DFT results

* yttrium copper silicide YCu$_2$Si$_2$ [I4/mmm, No. 139], spin-orbit: if heavy: r²SCAN phonon-limited resistivity at 300 K along the best direction in r2SCAN, with any correction for spin-orbit coupling 9.27 μΩ cm, ratio of the highest to the lowest resistivity by direction in r2SCAN, with any correction for spin-orbit coupling 1.07, phonon-limited resistivity at 77 K by Ziman's formula in r2SCAN, with any correction for spin-orbit coupling 1.22 μΩ cm, rise of the phonon-limited resistivity with temperature at 300 K in r2SCAN, with any correction for spin-orbit coupling 0.388 % per K, Drude lifetime of the electrons at 300 K in r2SCAN, with any correction for spin-orbit coupling 19.4 fs, plasma energy in r2SCAN, with any correction for spin-orbit coupling 5.10 eV